Relaxed structures from a DFT study of an extra S atom in amorphous WSi2

They can include metastable forms, forms that only their symmetry keeps from distorting, and reference structures, such as a clean host or a free molecule. Many lattices were held, and may come from another functional. Learned potentials proposed many of the starting structures, and made any amorphous part.

A cell of the glass with one added S atom (1 S, 72 Si and 36 W atoms), relaxed in r2SCAN:
109
Lattice="11.4671 0.0241 0.0447 0.0233 11.587 -0.0918 0.0459 -0.0916 11.9189" pbc="T T T"
W 7.478 3.856 0.137
Si 2.542 5.433 0.09
Si 5.267 2.466 0.341
Si 7.846 7.073 0.292
Si 4.049 10.027 0.399
Si 5.459 7.207 0.646
W 10.293 3.353 0.704
Si 3.415 0.901 0.87
Si 0.129 5.631 0.902
Si 0.697 10.718 0.872
Si 7.959 1.688 1.167
Si 3.133 7.814 1.179
Si 0.652 8.049 1.317
W 1.114 1.639 1.535
W 5.741 0.078 1.566
Si 2.569 3.671 1.725
Si 7.467 9.592 1.796
Si 9.216 5.299 1.921
W 9.39 7.854 2.086
Si 5.98 3.825 2.231
Si 9.732 10.579 2.314
W 6.793 6.089 2.413
Si 10.208 1.463 2.462
W 5.107 9.051 2.498
W 1.986 6.064 2.605
W 11.407 4.049 3.101
Si 4.385 6.754 3.122
W 4.156 2.229 3.155
W 8.459 3.242 3.176
Si 1.078 11.538 3.201
Si 6.728 1.458 3.296
W 0.236 9.239 3.366
Si 10.742 6.497 3.58
Si 7.392 8.109 3.736
Si 2.759 9.807 3.681
Si 3.628 4.482 3.767
Si 1.737 2.413 3.904
Si 4.845 11.269 3.861
W 7.407 10.785 4.133
Si 9.47 9.198 4.407
Si 8.308 5.383 4.648
Si 8.974 1.139 4.729
Si 6.274 3.322 4.733
Si 1.343 4.861 4.865
Si 5.746 5.632 4.866
Si 1.005 7.256 4.94
Si 4.341 8.543 4.882
W 2.697 0.376 5.1
Si 10.478 3.067 5.205
W 3.36 6.359 5.523
Si 0.309 10.942 5.463
Si 6.69 1.01 5.786
Si 4.238 2.176 5.839
W 10.477 5.595 5.881
Si 6.798 9.091 5.897
W 2.015 9.096 6.119
Si 1.172 1.959 6.302
W 8.255 3.256 6.354
Si 9.341 8.02 6.378
Si 8.614 10.752 6.45
Si 3.09 4.082 6.458
W 7.297 6.492 6.674
W 10.334 1.041 6.92
Si 3.981 11.019 6.893
Si 0.805 4.369 7.135
Si 0.089 7.493 7.214
W 4.91 8.579 7.28
Si 4.867 6.026 7.518
W 10.745 9.877 7.733
W 1.58 -0.004 7.787
Si 6.473 4.14 7.848
W 5.693 1.658 7.926
Si 8.937 5.131 7.924
Si 2.766 7.483 7.882
Si 8.108 1.267 8.077
W 7.83 9.108 8.261
Si 6.02 10.805 8.405
Si 10.056 3.05 8.58
W 2.714 5.198 8.658
Si 1.461 9.349 8.729
W 1.155 2.615 8.79
Si 4.112 3.298 8.802
Si 3.422 1.126 8.896
W 11.109 5.552 8.984
Si 10.044 8.007 9.116
Si 6.06 7.593 9.274
Si 9.019 11.106 9.288
Si 11.22 0.491 9.424
W 8.223 6.586 9.839
Si 4.371 9.468 9.773
S 6.711 4.759 10.019
Si 2.522 11.074 10.13
Si 6.763 1.957 10.244
Si 1.373 6.769 10.255
Si 11.1 9.75 10.467
Si 9.119 2.342 10.637
Si 4.526 4.8 10.621
W 4.989 0.271 10.692
W 3.913 7.114 10.662
Si 0.738 4.219 10.778
Si 9.777 5.048 11.042
Si 0.498 1.927 11.128
W 3.005 2.922 11.138
W 1.911 9.02 11.224
W 10.581 7.419 11.439
W 6.431 9.131 11.387
Si 7.507 11.391 11.417
W 10.046 0.24 11.774
Si 9.056 9.389 11.866

A cell of the glass after its guest was taken out (72 Si and 36 W atoms), relaxed in r2SCAN:
108
Lattice="11.4671 0.0241 0.0447 0.0233 11.587 -0.0918 0.0459 -0.0916 11.9189" pbc="T T T"
W 7.339 4.041 0.196
Si 7.857 6.878 0.229
Si 5.253 2.481 0.446
Si 4.058 10.024 0.406
Si 5.492 7.261 0.641
W 10.285 3.321 0.703
Si 3.398 0.888 0.841
Si 0.201 5.567 0.805
Si 0.704 10.71 0.823
Si 7.909 1.798 1.143
Si 3.148 7.764 1.097
Si 0.66 8.016 1.259
W 1.107 1.622 1.536
W 5.725 0.074 1.565
Si 2.545 3.669 1.683
Si 7.442 9.597 1.777
Si 9.228 5.318 1.892
W 9.359 7.864 2.027
Si 9.747 10.559 2.247
Si 5.935 3.862 2.355
Si 10.185 1.461 2.455
W 6.766 6.115 2.46
W 5.088 9.042 2.518
W 1.966 6.074 2.567
W 8.413 3.272 3.145
W 11.394 4.06 3.063
Si 4.362 6.736 3.116
W 4.128 2.222 3.15
Si 1.065 11.509 3.195
Si 6.703 1.465 3.295
W 0.235 9.203 3.325
Si 10.752 6.539 3.524
Si 7.395 8.14 3.749
Si 2.746 9.781 3.68
Si 3.574 4.47 3.75
Si 1.728 2.408 3.885
Si 4.823 11.266 3.865
W 7.384 10.79 4.124
Si 9.467 9.226 4.378
Si 8.292 5.407 4.634
Si 8.957 1.142 4.676
Si 6.198 3.286 4.798
Si 1.332 4.85 4.846
Si 5.717 5.606 4.904
Si 0.992 7.255 4.933
Si 4.307 8.508 4.915
W 2.67 0.347 5.115
Si 10.424 3.087 5.162
W 3.327 6.301 5.545
Si 0.291 10.909 5.471
Si 6.732 1.024 5.82
W 10.494 5.608 5.825
Si 4.232 2.106 5.871
Si 6.736 9.132 5.907
W 1.991 9.074 6.148
Si 1.11 1.996 6.233
W 8.223 3.286 6.317
Si 9.324 8.038 6.353
Si 8.589 10.752 6.443
Si 3.161 4.023 6.549
W 7.283 6.524 6.654
W 10.306 1.043 6.854
Si 4.004 11.082 6.949
Si 0.829 4.325 7.114
Si 0.057 7.489 7.221
W 4.878 8.539 7.319
Si 4.84 5.993 7.58
W 1.584 0.083 7.776
Si 9.021 5.103 7.809
W 10.718 9.893 7.781
W 5.698 1.632 7.948
Si 2.728 7.422 7.89
Si 8.091 1.265 8.064
W 7.797 9.089 8.243
Si 6.787 4.54 8.316
Si 6.014 10.808 8.438
Si 9.99 3.004 8.557
W 2.686 5.116 8.694
Si 1.475 9.401 8.703
W 1.047 2.504 8.799
Si 3.433 1.394 8.946
Si 4.634 3.643 8.98
W 11.116 5.502 8.956
Si 9.941 7.934 9.126
Si 6.123 7.544 9.268
Si 8.9 11.062 9.334
Si 11.081 0.468 9.41
W 8.164 6.348 9.729
Si 4.377 9.433 9.803
Si 2.621 11.096 10.025
Si 1.392 6.76 10.224
Si 6.686 2.159 10.284
Si 11.086 9.698 10.437
W 3.998 7.013 10.569
W 4.988 0.342 10.7
Si 9.022 2.389 10.669
Si 0.789 4.187 10.723
Si 5.146 4.703 11.044
Si 9.747 4.967 11.018
Si 0.475 1.886 11.138
W 3.051 2.925 11.095
W 1.959 9.028 11.159
W 10.558 7.351 11.418
W 6.43 9.157 11.372
Si 7.474 11.472 11.424
W 10.022 0.23 11.778
Si 9.039 9.372 11.833
Si 2.724 5.273 11.859

A cell of the glass with one added S atom (1 S, 72 Si and 36 W atoms), relaxed in r2SCAN:
109
Lattice="11.4671 0.0241 0.0447 0.0233 11.587 -0.0918 0.0459 -0.0916 11.9189" pbc="T T T"
Si 7.826 7.196 0.03
W 7.348 4.024 0.154
Si 3.977 10.113 0.439
Si 5.236 2.421 0.459
Si 5.07 5.242 0.499
W 10.251 3.262 0.673
Si 0.226 5.514 0.742
Si 5.497 7.553 0.678
Si 0.637 10.664 0.844
Si 3.38 0.88 0.959
Si 7.862 1.799 1.149
Si 3.084 7.81 1.101
Si 0.609 7.971 1.211
W 5.733 0.124 1.578
W 1.04 1.606 1.56
Si 2.537 3.616 1.703
Si 9.187 5.331 1.767
Si 7.465 9.638 1.828
W 9.331 7.85 1.993
Si 9.77 10.541 2.164
W 6.678 6.13 2.299
Si 5.973 3.808 2.399
Si 10.155 1.442 2.479
W 1.944 6.063 2.548
W 5.065 9.093 2.553
W 11.387 4.027 3.012
W 8.413 3.278 3.108
Si 4.292 6.8 3.124
W 4.145 2.23 3.173
Si 1.088 11.486 3.185
Si 6.712 1.464 3.327
W 0.217 9.184 3.293
Si 10.734 6.489 3.449
Si 2.745 9.766 3.66
Si 3.565 4.476 3.757
Si 7.381 8.079 3.761
Si 1.724 2.388 3.885
Si 4.828 11.297 3.891
W 7.335 10.781 4.157
Si 9.434 9.233 4.33
Si 8.36 5.389 4.538
Si 8.923 1.119 4.673
Si 6.158 3.282 4.821
Si 1.337 4.826 4.797
Si 5.742 5.633 4.794
Si 0.963 7.213 4.878
Si 4.319 8.522 4.942
W 2.681 0.326 5.112
Si 10.494 3.032 5.121
Si 0.268 10.852 5.436
W 3.327 6.315 5.497
W 10.525 5.573 5.765
Si 6.688 1.016 5.887
Si 4.221 2.099 5.918
Si 6.725 9.087 5.908
W 1.982 9.017 6.129
Si 1.091 1.959 6.203
W 8.281 3.223 6.208
Si 9.356 8.044 6.31
Si 8.553 10.731 6.447
Si 3.218 4.059 6.51
W 7.363 6.516 6.52
W 10.301 0.998 6.832
Si 3.849 10.777 6.871
Si 0.882 4.288 7.082
Si 0.06 7.448 7.203
Si 4.926 5.923 7.433
W 4.893 8.445 7.361
W 1.543 0.025 7.718
Si 9.069 5.051 7.702
W 10.693 9.842 7.757
Si 2.741 7.344 7.888
W 5.747 1.917 8.025
Si 6.793 4.38 7.977
Si 8.08 1.23 8.057
W 7.745 9.06 8.244
Si 5.924 10.871 8.392
Si 10 2.968 8.487
W 1.032 2.442 8.736
W 2.731 5.027 8.685
Si 1.464 9.364 8.693
Si 3.443 1.283 8.778
W 11.157 5.46 8.907
Si 9.874 7.857 9.07
Si 8.869 11.021 9.324
Si 11.053 0.42 9.362
S 4.429 3.571 9.463
Si 6.167 7.618 9.482
W 8.104 6.112 9.62
Si 4.29 9.435 9.849
Si 1.448 6.784 10.107
Si 2.534 11.187 10.067
Si 5.897 5.201 10.224
Si 6.727 2.175 10.317
Si 11.044 9.64 10.394
W 4.974 0.368 10.637
Si 9.055 2.378 10.618
Si 0.712 4.08 10.705
W 4.029 6.97 10.708
Si 9.742 4.906 10.969
Si 0.449 1.796 11.108
W 2.903 2.566 11.07
W 1.908 9.044 11.143
W 10.517 7.293 11.363
Si 7.452 -0.011 11.468
W 6.381 9.374 11.455
W 10.018 0.198 11.742
Si 2.734 5.091 11.825
Si 8.998 9.382 11.803

A cell of the glass after its guest was taken out (72 Si and 36 W atoms), relaxed in r2SCAN:
108
Lattice="11.4671 0.0241 0.0447 0.0233 11.587 -0.0918 0.0459 -0.0916 11.9189" pbc="T T T"
Si 7.804 7.235 0.02
W 7.328 4.05 0.116
Si 5.151 2.449 0.44
Si 5.094 5.239 0.475
Si 3.951 10.043 0.518
W 10.168 3.239 0.659
Si 0.188 5.517 0.731
Si 5.471 7.559 0.685
Si 0.621 10.668 0.796
Si 3.337 0.817 1.02
Si 7.835 1.795 1.098
Si 3.055 7.745 1.068
Si 0.597 7.968 1.178
W 5.708 0.117 1.509
W 0.971 1.589 1.55
Si 2.45 3.602 1.725
Si 9.161 5.34 1.767
Si 7.431 9.616 1.841
W 9.308 7.859 1.966
Si 9.758 10.522 2.153
W 6.644 6.116 2.302
Si 10.083 1.394 2.448
Si 5.952 3.793 2.375
W 1.873 6.067 2.538
W 5.056 9.031 2.608
W 11.346 4.024 2.972
W 4.126 2.204 3.138
W 8.373 3.267 3.078
Si 4.241 6.73 3.152
Si 1.089 11.447 3.17
Si 6.693 1.426 3.285
W 0.219 9.148 3.277
Si 10.7 6.494 3.435
Si 2.75 9.705 3.694
Si 3.482 4.401 3.803
Si 7.37 8.038 3.806
Si 1.688 2.339 3.873
Si 4.804 11.258 3.88
W 7.322 10.761 4.162
Si 9.429 9.229 4.322
Si 8.356 5.409 4.508
Si 8.912 1.137 4.679
Si 6.186 3.255 4.759
Si 1.287 4.77 4.796
Si 5.734 5.586 4.813
Si 0.976 7.178 4.846
Si 4.278 8.39 4.995
W 2.653 0.286 5.111
Si 10.497 3.05 5.114
Si 0.28 10.827 5.451
W 3.319 6.131 5.571
W 10.514 5.583 5.727
Si 4.219 2.014 5.786
Si 6.672 0.982 5.857
Si 6.698 9.088 5.937
Si 1.158 2.082 6.225
W 8.277 3.266 6.178
W 1.997 8.94 6.19
Si 9.369 8.05 6.315
Si 8.574 10.746 6.441
W 7.359 6.513 6.511
W 10.335 1.038 6.806
Si 3.827 10.743 6.887
Si 3.93 3.906 7.079
Si 1.336 4.429 7.112
Si 0.097 7.415 7.196
W 4.878 8.419 7.412
Si 4.972 5.96 7.595
W 1.587 0.107 7.699
Si 9.096 5.097 7.682
W 10.735 9.855 7.74
W 5.777 2.06 7.839
Si 2.746 7.157 7.921
Si 8.112 1.34 8.021
Si 6.798 4.393 8.031
W 7.747 9.114 8.238
Si 9.995 3.011 8.444
Si 5.862 10.902 8.355
W 0.992 2.499 8.749
Si 1.557 9.434 8.685
Si 3.448 1.759 8.792
W 11.234 5.407 8.86
Si 9.896 7.904 9.048
W 2.886 4.748 9.189
Si 11.066 0.423 9.321
Si 8.862 11.096 9.257
Si 6.191 7.684 9.516
W 8.164 6.177 9.615
Si 4.263 9.491 9.887
Si 2.533 11.358 10.019
Si 1.442 6.796 10.069
Si 6.574 2.376 10.216
Si 5.96 5.258 10.179
Si 11.062 9.661 10.368
W 4.954 0.513 10.569
Si 8.967 2.374 10.552
Si 0.681 4.077 10.741
W 4.03 6.9 10.67
Si 9.756 4.904 10.938
Si 0.378 1.782 11.092
W 1.932 9.056 11.128
W 2.789 2.443 11.168
W 10.51 7.301 11.336
Si 7.39 0.022 11.37
W 6.344 9.39 11.456
W 9.968 0.219 11.686
Si 2.829 4.993 11.836
Si 8.98 9.418 11.777

A cell of the glass with one added S atom (1 S, 72 Si and 36 W atoms), relaxed in r2SCAN:
109
Lattice="11.6974 -0.0745 -0.1425 -0.0746 11.8536 -0.1595 -0.1432 -0.1586 11.5846" pbc="T T T"
W 10.606 3.037 -0.06
Si 1.561 11.427 -0.08
W 3.923 10.603 0.028
W 4.36 4.18 0.236
W 1.466 5.315 0.209
Si 6.358 5.644 0.257
W 11.542 7.883 0.293
Si 6.661 3.041 0.366
Si 10.525 10.231 0.489
W 5.587 7.998 0.618
Si 9.185 1.05 0.796
W 2.981 1.546 1.065
W 8.585 6.622 1.072
Si 7.676 9.073 1.212
Si 10.848 5.357 1.278
W 2.608 8.109 1.297
Si 1.053 3.014 1.391
Si 8.646 3.991 1.644
Si 5.131 0.452 1.731
W 0.031 0.559 1.678
Si 4.09 6.11 1.958
Si 4.892 2.785 2.227
Si 9.95 8.45 2.198
Si 4.583 9.416 2.32
Si 0.626 9.775 2.316
W 7.277 1.781 2.443
Si 10.393 2.455 2.413
W 8.775 10.962 2.366
W 2.722 11.151 2.413
Si 1.261 6.313 2.489
W 2.764 4.047 2.798
Si 6.473 7.263 2.782
Si 6.487 11.113 3.326
Si 1.691 1.518 3.371
Si 8.411 5.984 3.57
W 10.863 6.238 3.747
Si 10.909 -0.109 3.778
Si 2.846 8.149 3.781
Si 6.615 3.566 4.036
W 9.166 3.634 4.209
Si 8.236 9.371 4.216
Si 0.73 4.427 4.28
Si 5.419 5.628 4.278
Si 8.565 0.945 4.448
W 10.722 9.335 4.375
Si 1.614 10.297 4.598
Si 4.07 2.921 4.688
Si 2.977 5.772 4.695
W 4.478 10.022 4.747
Si 3.436 0.517 4.792
W 5.891 1.254 4.846
Si 11.003 2.133 5.209
W 6.877 7.608 5.214
Si 0.864 7.755 5.225
Si 9.395 7.516 5.484
Si 4.455 7.602 5.562
W 1.802 2.552 5.74
Si 7.63 5.19 5.878
Si 10.241 5.195 6.001
Si 9.4 10.878 5.964
Si 7.793 2.765 6.063
Si 6.713 9.984 6.108
W 0.104 -0.053 6.245
W 1.202 5.587 6.523
Si 5.079 11.608 6.705
Si 11.122 9.263 6.821
W 2.523 11.388 6.809
W 7.733 0.525 7.006
Si 5.554 2.205 7.049
Si 3.579 9.224 7.136
S 5.13 5.048 7.183
Si 10.133 1.396 7.41
Si 3.036 4.195 7.399
Si -0.028 3.631 7.452
Si 3.283 6.827 7.547
W 8.584 6.529 7.728
Si 3.417 1.769 7.778
Si 6.414 8.076 7.79
Si 11.075 6.645 7.943
Si 0.997 1.509 7.967
W 6.971 3.777 8.209
Si 9.457 4.199 8.248
W 1.347 8.307 8.153
W 10.058 10.914 8.428
Si 8.672 8.87 8.601
W 6.736 10.595 8.599
Si 0.851 10.824 8.552
Si 4.207 10.893 8.997
Si 6.549 1.358 9.238
W 4.392 8.384 9.326
Si 4.429 3.64 9.38
W 5.394 5.956 9.481
W 8.985 1.071 9.705
W 2.446 0.711 9.8
Si 0.222 3.863 9.796
Si 11.343 9.071 9.75
Si 7.768 5.779 10.038
Si 0.805 6.677 9.961
Si 11.547 0.905 10.322
W 10.227 5.47 10.305
Si 8.328 3.47 10.42
Si 8.576 10.514 10.517
Si 2.088 8.894 10.56
Si 2.241 2.981 10.749
Si 9.205 7.855 10.691
Si 6.048 9.715 10.808
Si 4.625 1.472 10.896
Si 3.371 6.465 11.004
W 6.792 0.236 11.481

A cell of the glass after its guest was taken out (72 Si and 36 W atoms), relaxed in r2SCAN:
108
Lattice="11.6974 -0.0745 -0.1425 -0.0746 11.8536 -0.1595 -0.1432 -0.1586 11.5846" pbc="T T T"
Si 1.494 11.29 -0.161
W 6.945 0.35 -0.06
W 10.671 3.104 -0.096
W 4.369 4.156 0.008
W 4.017 10.673 0.003
W 1.546 5.323 0.091
Si 6.351 5.612 0.217
Si 6.644 3.011 0.329
W 11.397 7.778 0.534
Si 10.423 10.181 0.606
W 5.526 7.933 0.683
Si 9.209 1.085 0.827
W 2.975 1.546 1.026
Si 10.872 5.315 1.248
W 8.535 6.56 1.16
W 2.578 8.153 1.206
Si 7.642 9.062 1.214
Si 1.1 3.049 1.314
Si 8.697 3.898 1.646
W 0.03 0.529 1.66
Si 3.801 6.043 1.655
Si 5.115 0.504 1.791
Si 4.878 2.874 2.148
Si 9.794 8.434 2.314
Si 4.546 9.415 2.314
Si 0.598 9.769 2.326
W 7.258 1.799 2.445
Si 10.607 2.501 2.358
W 8.732 10.952 2.409
W 2.701 11.163 2.355
Si 1.272 6.286 2.468
W 2.764 4.066 2.794
Si 6.544 7.35 2.812
Si 1.677 1.493 3.324
Si 6.46 11.107 3.351
W 10.813 6.233 3.64
Si 10.835 11.661 3.602
Si 8.316 5.888 3.697
Si 2.779 8.186 3.721
Si 6.752 3.633 4.014
W 9.344 3.534 4.132
Si 0.544 4.293 4.244
Si 8.219 9.384 4.303
W 10.706 9.276 4.447
Si 8.573 0.976 4.456
Si 1.618 10.296 4.569
Si 2.92 5.8 4.684
W 4.449 10.028 4.732
Si 3.449 0.554 4.751
W 5.901 1.276 4.83
Si 4.109 3.036 4.805
Si 5.393 5.403 4.775
Si 11.036 2.014 5.165
W 6.826 7.545 5.236
Si 0.841 7.624 5.16
Si 9.348 7.417 5.49
Si 4.386 7.597 5.502
W 1.781 2.48 5.68
Si 7.849 2.914 6.028
Si 10.164 5.148 5.997
Si 9.367 10.857 6.025
Si 6.664 9.954 6.1
W 0.019 11.727 6.084
W 1.195 5.514 6.606
Si 5.091 11.677 6.666
W 2.55 11.359 6.773
Si 6.36 5.517 6.92
Si 11.08 9.175 6.894
W 7.714 0.604 7.017
Si 5.499 2.397 6.978
Si 3.217 4.122 7.032
Si 3.592 9.178 7.125
Si 11.574 3.38 7.168
Si 10.14 1.317 7.411
Si 3.37 6.763 7.583
Si 3.387 1.728 7.74
W 8.568 6.439 7.745
Si 6.507 8.103 7.768
Si 0.99 1.482 7.958
Si 11.147 6.625 8.007
W 1.393 8.336 8.212
W 7.158 3.544 8.293
Si 9.572 4.124 8.301
Si 0.862 10.807 8.49
W 10.054 10.877 8.48
W 6.789 10.627 8.583
Si 8.728 8.796 8.677
Si 4.238 10.923 8.925
Si 4.603 3.837 9.027
Si 0.678 4.627 9.212
Si 6.512 1.285 9.272
W 4.547 8.451 9.297
W 5.566 6.043 9.356
W 8.98 1.101 9.703
W 2.426 0.683 9.779
Si 7.872 5.787 10.123
Si 0.793 7.048 10.21
Si -0.153 9.399 10.215
W 10.305 5.431 10.312
Si 11.51 0.851 10.378
Si 2.325 9.005 10.44
Si 8.389 3.492 10.503
Si 2.107 2.954 10.633
Si 8.588 10.525 10.559
Si 4.618 1.41 10.834
Si 3.413 6.529 10.836
Si 9.176 7.831 10.809
Si 6.122 9.664 10.849

A cell of the glass with one added S atom (1 S, 72 Si and 36 W atoms), relaxed in r2SCAN:
109
Lattice="11.6974 -0.0745 -0.1425 -0.0746 11.8536 -0.1595 -0.1432 -0.1586 11.5846" pbc="T T T"
W 6.959 0.405 -0.089
Si 1.499 11.426 -0.073
W 10.647 2.957 -0.01
Si 6.43 5.797 0
W 3.806 10.571 0.004
W 4.436 4.243 0.203
W 1.543 5.253 0.153
W 11.555 7.839 0.293
Si 6.681 3.026 0.414
Si 10.477 10.177 0.458
W 5.375 7.902 0.788
Si 9.154 1.068 0.898
W 8.619 6.547 1.038
W 2.973 1.492 1.107
Si 7.674 8.961 1.149
Si 10.85 5.287 1.183
Si 1.077 2.957 1.317
W 2.465 8.194 1.301
W 11.669 0.402 1.54
Si 5.098 0.408 1.724
Si 8.696 3.883 1.663
Si 3.687 6.117 1.819
Si 4.877 2.798 2.228
Si 9.919 8.373 2.18
Si 0.505 9.786 2.331
Si 10.591 2.46 2.434
Si 1.181 6.264 2.422
Si 4.573 9.535 2.357
W 8.702 10.923 2.363
W 7.206 1.743 2.514
W 2.629 11.122 2.461
W 2.721 4.027 2.766
Si 6.481 7.265 2.869
Si 1.615 1.449 3.348
Si 6.407 11.202 3.358
Si 8.324 5.858 3.576
W 10.789 6.21 3.63
Si 10.765 11.676 3.624
Si 2.76 8.351 3.752
Si 6.714 3.623 4.042
W 9.277 3.52 4.143
Si 0.518 4.253 4.125
Si 8.179 9.371 4.231
W 10.66 9.288 4.391
Si 8.535 0.922 4.49
Si 3.114 5.717 4.584
Si 1.496 10.369 4.633
Si 3.993 2.981 4.692
Si 5.524 5.524 4.664
Si 3.383 0.556 4.801
W 4.459 10.126 4.791
W 5.838 1.36 4.974
Si 0.814 7.71 5.041
Si 10.95 2.049 5.203
W 6.849 7.617 5.303
Si 9.346 7.407 5.427
Si 4.401 7.704 5.37
W 1.678 2.446 5.662
Si 10.197 5.143 5.914
Si 7.792 2.793 5.993
Si 9.333 10.831 6
Si 6.663 10.047 6.126
W 0.017 -0.076 6.288
W 1.164 5.527 6.285
Si 3.148 4.095 6.8
Si 11.125 9.221 6.835
W 2.515 11.368 6.837
Si 5.147 -0.102 6.923
Si 6.529 5.499 6.856
Si 5.252 2.91 6.965
W 7.718 0.521 7.055
Si 3.081 6.801 7.126
Si 3.611 9.211 7.167
Si 10.059 1.387 7.487
Si 0.19 3.693 7.517
W 8.703 6.499 7.744
Si 6.48 8.207 7.75
Si 3.345 1.765 7.767
Si 11.219 6.478 7.871
Si 0.964 1.459 7.969
Si 9.631 4.054 8.12
W 1.366 8.253 8.154
W 7.25 3.423 8.281
S 4.784 6.126 8.319
Si 8.794 8.857 8.428
Si 0.829 10.778 8.55
W 10.016 10.917 8.468
W 6.7 10.604 8.669
Si 4.142 10.851 8.994
Si 6.399 1.273 9.216
W 4.51 8.357 9.333
Si 5.342 4.232 9.607
Si 11.325 9.046 9.732
W 2.42 0.68 9.809
W 8.844 1.038 9.777
Si 7.803 5.519 9.803
Si 0.361 3.572 9.858
Si 0.844 6.663 9.967
W 10.376 5.252 10.205
Si 11.461 0.811 10.329
Si 9.498 7.476 10.313
W 7.171 7.923 10.284
Si 2.105 8.827 10.494
Si 8.405 3.403 10.564
Si 8.442 10.312 10.609
Si 2.487 2.956 10.702
Si 4.604 1.42 10.925
Si 3.36 6.578 10.963
Si 5.886 9.828 10.979

A cell of the glass after its guest was taken out (72 Si and 36 W atoms), relaxed in r2SCAN:
108
Lattice="11.6974 -0.0745 -0.1425 -0.0746 11.8536 -0.1595 -0.1432 -0.1586 11.5846" pbc="T T T"
W 6.987 0.398 -0.088
Si 6.41 5.827 -0.053
Si 1.476 11.457 -0.05
W 10.641 2.979 0.027
W 3.757 10.543 0.028
W 4.438 4.225 0.126
W 1.539 5.262 0.152
W 11.562 7.863 0.257
Si 6.69 3.025 0.393
Si 10.487 10.2 0.466
W 5.355 7.935 0.74
Si 9.158 1.097 0.924
W 8.622 6.574 1.021
W 2.967 1.502 1.094
Si 7.646 8.973 1.123
Si 10.845 5.307 1.23
W 2.481 8.164 1.342
Si 1.077 2.974 1.354
W 11.659 0.445 1.569
Si 5.082 0.403 1.709
Si 8.648 3.908 1.678
Si 3.757 6.089 1.796
Si 4.887 2.796 2.163
Si 9.921 8.393 2.169
Si 0.53 9.779 2.35
W 8.69 10.925 2.35
Si 1.206 6.274 2.42
Si 4.524 9.472 2.397
W 7.176 1.717 2.487
Si 10.538 2.525 2.485
W 2.633 11.142 2.477
W 2.773 4.018 2.755
Si 6.433 7.179 2.826
Si 1.616 1.484 3.38
Si 6.375 11.169 3.353
Si 8.38 5.937 3.542
Si 10.741 11.716 3.628
W 10.84 6.229 3.694
Si 2.78 8.267 3.818
Si 6.571 3.515 4.052
W 9.131 3.593 4.214
Si 0.775 4.471 4.216
Si 8.157 9.37 4.213
Si 5.556 5.576 4.45
W 10.663 9.332 4.38
Si 8.512 0.9 4.462
Si 3.15 5.673 4.622
Si 4.003 2.96 4.698
Si 1.504 10.385 4.658
Si 3.38 0.539 4.821
W 4.435 10.051 4.819
W 5.817 1.295 5.01
Si 10.934 2.139 5.175
Si 0.825 7.816 5.203
W 6.868 7.608 5.26
Si 9.371 7.467 5.434
Si 4.417 7.593 5.534
W 1.68 2.536 5.706
Si 7.586 5.111 5.948
Si 10.29 5.164 5.947
Si 7.723 2.662 5.99
Si 9.318 10.847 5.99
Si 6.626 9.945 6.193
W -0.025 0.002 6.29
W 1.266 5.636 6.408
Si 3.31 4.261 6.781
Si 11.143 9.304 6.822
W 2.494 11.397 6.846
Si 5.04 11.666 6.791
Si 5.255 2.913 7.019
W 7.659 0.462 7.064
Si 3.54 9.213 7.157
Si 9.987 1.392 7.501
Si 0.242 3.771 7.502
Si 3.379 6.777 7.56
W 8.707 6.468 7.702
Si 3.324 1.803 7.767
Si 6.303 7.975 7.764
Si 11.162 6.56 7.897
Si 0.944 1.511 7.984
W 1.349 8.259 8.117
Si 9.692 4.059 8.155
W 7.321 3.377 8.281
Si 8.685 8.857 8.358
Si 0.784 10.812 8.543
W 9.961 10.928 8.461
W 6.661 10.548 8.678
Si 4.082 10.815 9.019
Si 6.341 1.244 9.209
W 4.372 8.339 9.348
Si 5.44 4.066 9.604
Si 7.733 5.508 9.724
Si 11.274 9.035 9.661
W 2.386 0.684 9.812
W 8.754 1.069 9.827
Si 0.312 3.618 9.849
Si 0.833 6.627 9.937
W 7.114 7.901 10.216
Si 11.416 0.83 10.317
W 10.336 5.288 10.251
Si 9.451 7.516 10.347
Si 1.978 8.831 10.549
Si 8.416 3.454 10.585
Si 8.429 10.278 10.601
Si 2.414 2.95 10.724
Si 4.586 1.445 10.872
Si 3.374 6.532 10.902
Si 5.851 9.832 10.98
